Formula; Space group; System; Method; Remark; Result
Ni₂CuSn; #38; substitutional Pb on the Sn site (site 1 of 2), 1-in-8 replacement; DFT-LDA; -; DOS within ~0.4 eV of EF 0.636 states/eV per atom
TaMoS2Se2; P-6m2; Sb substituting for Mo, under -3% of biaxial strain in the (0001) plane (on the ordered crystal's own axes), 1 in 4; PBE+D3(BJ); doubtful; DOS within ~0.4 eV of EF 0.583 states/eV per atom
MoSi₄C₅; #156; -; DFT-LDA; doubtful: the average over energy may be far from the value at the Fermi level itself, and can even change the other way; DOS within ~0.4 eV of EF 0.210 states/eV per atom
HfZrCrN₃; #156; -; DFT-LDA; -; "DOS within ~0.4 eV of EF 0.352 states/eV per atom; spin polarisation in the vicinity of the Fermi level -6.47 %; largest atomic spin magnetic moment 1.960 Bohr magnetons"